Computed values

At the hybrid DFT (HSE06) level, cadmium on the zinc site (CdZn) (site 1 of 2) in ordered Mg0.2Zn0.8Te in No. 119 (on 1 of 12 sublattice sites) (remark: doubtful: it includes the strain energy of another functional's geometry) shows a ΔE_sub of 0.07 eV.

According to DFT (r2SCAN), platinum on the ruthenium site (PtRu) (site 1 of 2) in Al6CoRh2Ru3 in No. 12 (on 1 of 6 sublattice sites) has a ΔE_sub of -1.08 eV.

At the PET-OMAD-S (machine-learned potential) level, zirconium on the vanadium site (Zr_V) in RhV in No. 123 (on 1 of 16 sublattice sites) shows a ΔE_sub of -0.47 eV.

At the DFT (PBEsol) level, germanium on the phosphorus site (GeP) in chalcopyrite MgP2Si in No. 122 (on 1 of 20 sublattice sites) shows a ΔE_sub of 1.89 eV.